Simulation summary

tetragonal (P42/nmc) ZrO2 co-doped with 3.12 at.% Ge and 3.12 at.% Ce (cation basis) (stress-free, one quasi-random Zr30GeCeO64 cell) was studied in HSE06 on r2SCAN+rVV10 geometries (remark: not checked against measurements), where its highest filled level relative to the polar Pca21 phase's (aligned at the anions) equals -0.13 eV and its lowest empty level relative to the polar Pca21 phase's (aligned at the anions) equals 0.09 eV.

A Ga atom (bonded to 4 O at 1.80 to 1.93 Å) in amorphous In-Ga oxide (In:Ga = 1:5) (defect-free, quenched sample 4) was studied in HSE06 on r2SCAN geometries (remark: such values missed their lab check; a learned potential made the glass), where its quadrupole coupling C_Q of ⁷¹Ga equals 34.7 MHz.

An O atom (bonded to 3 In; 3.79 Å from the defect) at interstitial H (charge +1; as a hydroxyl; nearest metals In at 2.6 Å, In at 2.7 Å, In at 2.7 Å, In at 2.8 Å and In at 2.8 Å) in amorphous oxide of In and Zn in the atomic ratio 5:1 was studied in r²SCAN (remark: such values missed their lab check; a learned potential made the glass), where its quadrupole coupling C_Q of ¹⁷O equals 5.82 MHz and its field-gradient asymmetry η equals 0.24.

Within HSE, the Sb_Cd defect in cubic Mg3CdTe4 (space group P-43m) (an ordered alloy) is found to have a zero phonon line (hole capture at charge 0) of 1.69 eV, a relaxation energy (hole capture at charge 0) of 0.85 eV, a mean phonon energy (hole capture at charge 0) of 13 meV, a lower bound on the Huang Rhys factor (hole capture at charge 0) of 64.5, a classical barrier to nonradiative capture (hole capture at charge 0) of 0.21 eV and an emission peak if radiative (hole capture at charge 0) of 0.84 eV.

The Mn_i defect in zircon-type ZrSiO4 (in the lowest form on its migration path) was studied in HSE (remark: not checked against measurements), where its relaxation volume (charge 0) equals 14.5 Å³.

Within rev-vdW-DF2, CH3CH(CH3)OH* dissociation to CH3CH(CH2)OH* and H* on the Mo(110) surface with 2.3 preadsorbed EtCp ligands per nm² (1.75 nm² cell) is found to have a C-H distance in the transition state (breaking bond) of 1.51 Å, a magnitude of the transition state's imaginary frequency (rigid slab) of 911 cm-1, a net Bader charge on the adsorbate in the transition state of -0.43 e and a zero-point correction to the forward barrier of -0.15 eV.

the reaction Rh(CH2CHCHCH2)(Cp)* → Rh(CH2CHCHCH2)* + (Cp)* on Rh(211) precovered with 1.7 (Cp) per nm² (1.78 nm² cell) was studied in optB88-vdW//rev-vdW-DF2 (remark: the same calculation in rev-vdW-DF2 missed its lab check on clean surfaces' barriers; the layer rearranges into a higher form than its reference, and a lower one may exist; the search may have missed a lower arrangement of the layer), where its activation barrier from the adsorbed reactant equals 0.18 eV and its energy of the transition state relative to the gas-phase reactant equals -2.54 eV.

a shorted capacitor of wurtzite Zn0.67Mg0.33O (0001) between Mo-ended MoN(0001) electrodes (8 cation planes thick, ordered alloy with zigzag chains of the rarer cation, NiAs-type MoN strained to fit the film, single domain, planes counted from the interface that the polarization points away from) was studied in r2SCAN+rVV10 (remark: not checked against measurements; an interface reacted), where its mean cation Bader charge in cation plane 7 equals 1.38 e and its mean cation Bader charge in cation plane 8 equals 0.92 e.

Pd impurity in trigonal Ni2Al3 (space group P-3m1) (rich limits set by the pure elements or spontaneous vacancies, ignoring other compounds) was studied in PBEsol on r2SCAN geometries (remark: the same calculation in r2SCAN missed its lab check; this route is in doubt), where its equilibrium activation energy of diffusion by Ni vacancies, from its most stable site (Ni-rich) equals 4.52 eV, its equilibrium activation energy of diffusion by Al vacancies, from its most stable site (Ni-rich) equals 3.01 eV, its equilibrium activation energy of diffusion by Ni vacancies, from its most stable site (Al-rich) equals 2.97 eV and its equilibrium activation energy of diffusion by Al vacancies, from its most stable site (Al-rich) equals 6.63 eV.

The Ir_Al defect in zinc-blende AlP was studied in DD-RSH-CAM, where its emission width at 300 K (electron capture at charge +1) equals 0.29 eV.

S-for-anion substituted Pca21 ZrO2, 1.56% of the anion sites (stress-free, Zr32O63S cell, single domain, axis 1 the long one and 3 along the polarization as counted from fluorite) was studied in GGA-PBEsol (remark: not checked against measurements), where its piezoelectric constant e33 equals -1.60 C/m², its piezoelectric constant e31 equals -1.53 C/m², its piezoelectric constant e32 equals -1.80 C/m², its piezoelectric constant e15 equals -0.26 C/m² and its piezoelectric constant e24 equals 0.79 C/m².

Bi on Si's site next to a vacancy of Si in diamond cubic Si (space group Fd-3m) (charge +1, spin 1, about Cs symmetry, nucleus: Si with 3 Si at 2.34 to 2.35 Å, with the most spin, mean of 2 alike) was studied in DD-PBE0 on HSE06 geometries (remark: the ground state is unsure), where its net spin on the atom (in its Voronoi cell) equals 0.393 electrons.

Ru occupying Al sites at a symmetric tilt boundary in CsCl-type RuAl (Σ = 5, boundary plane (210), tilt axis [001]) (2.51 solute atoms per nm²) was studied in r²SCAN (remark: the functionals differ on the solute's moment), where its magnetic moment of the Ru solute equals 0.30 μB.

gaseous Mo(SiCl2I)I3 was studied in PW6B95-D3(BJ)//ωB97X-D3(BJ) (remark: the singlet is spin-contaminated, so the true gap may be twice this), where its energy of the singlet relative to the triplet equals 28.0 kJ/mol.

The (Be_Ga–P_N) defect complex in GaN (charge 0, Cs symmetry, atom: the defect's Be, with 3 N and 1 P as neighbours) was studied in r²SCAN, where its on-site force constant (stiffest axis, with all other atoms held) equals 11.7 eV/Å², its on-site force constant (middle axis, with all other atoms held) equals 11.3 eV/Å² and its on-site force constant (softest axis, with all other atoms held) equals 9.93 eV/Å².

AlH2I adspecies on the Al termination of NiAl(100) was studied in optB88-vdW//rev-vdW-DF2 (remark: the same calculation in rev-vdW-DF2 missed its lab check), where its adsorption energy (negative if bound) equals -2.81 eV and its formation energy (against Al(s), HI(g) and H2(g)) equals -3.06 eV.

Within HSE06 on r2SCAN geometries, an H atom (neighbours Ga at 1.86 Å (which has 4 O), In at 1.96 Å (5 O), In at 2.20 Å (5 O); nearest O at 2.46 and 2.52 Å) at an O vacancy holding two H (charge +2; as one H on metal and a hydroxyl; the missing O was bonded to 3 In and 1 Ga; nearest metals Ga at 2.0 Å, In at 2.1 Å, In at 2.2 Å, In at 2.4 Å and In at 3.6 Å) in amorphous oxide of In and Ga in the atomic ratio 3:1 (remark: such values missed their lab check, which had only other elements; a learned potential made the glass) is found to have a quadrupole coupling C_Q of ²H of -0.027 MHz and a field-gradient asymmetry η of 0.76.

Within r²SCAN, trigonal Si3N4 (space group P31c) (α-Si3N4-type structure, in tension along [10-10], other stresses relaxed) is found to have a transverse strain (perpendicular to the load and to [1-210], at 15% tensile strain) of -2.2 %, a transverse strain (perpendicular to the load and to [1-210], at 17.5% tensile strain) of -2.5 % and a transverse strain (perpendicular to the load and to [1-210], at 18.8% tensile strain) of -2.7 %.

Within HSE, B on Si's site next to interstitial Li in α-quartz SiO2 (space group P3221) (charge -1, spin 1/2, about C1 symmetry, nucleus: O with 2 Si at 1.60 to 1.75 Å and 1 Li at 2.09 Å, 1.75 Å from the atom with the most spin) (remark: this charge is never the stable one) is found to have a net p spin on the atom (in its PAW sphere) of 0.063 electrons.

Within r2SCAN+rVV10, an F atom (in F4W; bonded to W) of the adsorbed product of the step O-H* + O-WF5* → (O)2WF4* + HF (earlier: WF6 binds at O-H and loses F as HF) on amorphous InGaZnO4 with 6.9 OH per nm² (coverage 0.86 per nm²) (remark: one small patch, and a learned potential made the glass; the surface is metastable, as it has a lower form; the product may have lower forms) is found to have a bond length F-W of 1.85 Å and a height above the adsorbate-free surface's top heavy atom of 1.9 Å.

an O vacancy near the interface of HfO2/SiO2 on Si(001) (model 2) (2.8 Å into the amorphous SiO2 from interface 3, the second interface of SiO2 with HfO2, at a site bonded to 2 Si) was studied in HISS (remark: one site in one model; shallow levels aren't counted), where its stable charge across the gap of Si equals 0.00 e.

The Cr_Al defect in AlN (charge -2, spin 5/2, about C3v symmetry, nucleus: N with 3 Al at 1.82 Å and 1 Cr at 2.13 Å, 2.13 Å from the atom with the most spin) was studied in r2SCAN on HSE06 geometries, where its quadrupole coupling eQVzz/h of ¹⁴N equals 0.12 MHz and its net spin on the atom (in its Voronoi cell) equals 0.071 electrons.

Within ωB97M-V//ωB97X-D3(BJ), the gas-phase reaction Hf(CH3O)(MeCp)2(CH3) + HOSiH2OSiH2OH → Hf(OSiH2OSiH2OH)(CH3O)(MeCp)(CH3) + MeCpH (path: direct proton transfer from the second OH; second reactant: a molecular model of a pair of neighbouring silanols; surface modeled: silica; MeCpH: 1-methylcyclopentadiene) (remark: not checked against measurements; part of the path wasn't followed, so the barrier may be higher) is found to have a transition-state enthalpy at 298 K (relative to the separated reactants, singlet path, step 1 of 2) of 30.1 kJ/mol.

Within TASK on r2SCAN+rVV10 geometries, antimony-doped 2H-MoSe2 (P63/mmc) at a doping level of 6.7×10²⁰ atoms/cm³ (2.08% Se-site substitution) (bulk layered crystal, periodic array of neutral dopants, at the undoped r2SCAN+rVV10 lattice, no spin-orbit coupling) (remark: not checked against measurements) is found to have a number of free holes per dopant of 1.